{"compound": "orthorhombic Ta₃SbSe₁₀", "space_group": "Pmm2", "method": "DFT-r2SCAN", "density of electronic states g(E) within roughly 0.4 eV on either side of the Fermi level [states/eV per atom]": 0.427}
{"compound": "PbSiF6", "space_group": "R-3", "system": "+1% biaxial strain in the (10-10) plane, other dimensions held", "method": "SevenNet-0 (machine-learned potential)", "E_strain [meV atom⁻¹]": 0.412, "average in-plane stress (tensile positive) [GPa]": 0.413}
{"compound": "trigonal ordered Sn₀.₅Si₀.₅O₂", "space_group": "P3̄m1", "method": "DFT-PBE", "remark": "doubtful", "cell volume per atom [Å^3/atom]": 22}
{"compound": "rhombohedral HgCdSSe", "space_group": "R3m", "system": "ε_[0001] = +1.6%, uniaxial", "method": "DFT-PBEsol", "average transverse strain [%]": -0.494}
{"compound": "trigonal Zn₄TeSSe₂", "space_group": "P3m1", "system": "-1% biaxial strain parallel to (0001)", "method": "Stillinger-Weber (force field)", "cell volume per atom [Å^3/atom]": 23}
{"compound": "monoclinic Pd₃PtGe₂Si₂", "space_group": "Pm", "system": "shear strain of +3.38% between the [100] and [010] directions", "method": "DFT-PBEsol", "density of electronic states g(E) within roughly 0.2 eV on either side of the Fermi level [states/eV per atom]": 0.256, "E_strain [meV atom⁻¹]": 4.489, "τ [GPa]": 2.764}
{"compound": "ScCl3", "space_group": "R-3", "system": "+4.5% biaxial strain in the (0001) plane", "method": "PBE+D3(BJ)", "average in-plane stress (tensile positive) [GPa]": 2.281}
{"compound": "hexagonal AlBiO₃", "space_group": "P6₃/mmc", "system": "fixed YAlO₃ cell", "method": "DFT-PBE", "calculated E_g^dir [eV]": 1.608}
{"compound": "ZnSe", "space_group": "F-43m", "system": "on the lattice of ZnS", "experiment": "unstrained ZnSe (wurtzite, P63mc): band gap 2.8 eV (0 K, direct)", "method": "GW (G0W0 from PBE)", "calculated E_g^dir [eV]": 3.148}
{"compound": "monoclinic MnRu₃O₈", "space_group": "C2/m", "system": "+3% biaxial strain parallel to (001)", "method": "PET-OMat-S (machine-learned potential)", "E_strain [meV atom⁻¹]": 16.09, "average in-plane stress (tensile positive) [GPa]": 7.947}
{"compound": "tetragonal AuBaTeF", "space_group": "P4/nmm", "method": "DFT-PBE", "calculated energy band gap [eV]": 0.8}
{"compound": "trigonal ordered Ga₀.₅Al₀.₅Sb", "space_group": "P3m1", "method": "HSE06@PBE", "calculated E_g^dir [eV]": 0.758}
{"compound": "monoclinic ordered Pt₂Ge₀.₂₅Si₀.₇₅", "space_group": "P2/m", "method": "DFT (LDA)", "density of electronic states g(E) within roughly 0.4 eV on either side of the Fermi level [states/eV per atom]": 0.261}
{"compound": "orthorhombic NiPtV", "space_group": "Imm2", "method": "RPBE", "remark": "doubtful: it includes the strain energy of another functional's geometry", "ΔE_f [eV/atom]": -0.4}
{"compound": "cubic SnInAgMg", "space_group": "F4̄3m", "method": "DFT-r2SCAN", "density of electronic states g(E) within roughly 0.2 eV on either side of the Fermi level [states/eV per atom]": 0.347, "average v_F [10⁵ m/s]": 9.213}
{"compound": "monoclinic Ni₂PdCoSi₈", "space_group": "Cm", "method": "rev-vdW-DF2", "density of electronic states g(E) within roughly 0.4 eV on either side of the Fermi level [states/eV per atom]": 0.217}